{"compound": "clean Cu(100) single-crystal surface", "system": "ordered monolayer of the thiol C12H23F3S (R-SH → RS* + ½ H2, R = 12,12,12-trifluorododecyl), packing density 3.16 molecules/nm², 1 per supercell", "method": "r2SCAN+rVV10 on rev-vdW-DF2 geometries", "remark": "this kind of calculation missed its lab check; without the metal adatoms that real thiolates bind; such changes were mostly too negative", "work function change upon coating [eV]": -0.76}